{"formula": "NiCp2 adsorbed on bare RuAl(110)", "case": "coverage 1.00 per nm², intact", "xc": "r2SCAN+rVV10", "remark": "partly dissociated, with a bond stretched by over 18%", "maximum change in C–C bond length upon adsorption [angstrom]": 0.175, "largest change in C–H bond distance upon adsorption [angstrom]": 0.097}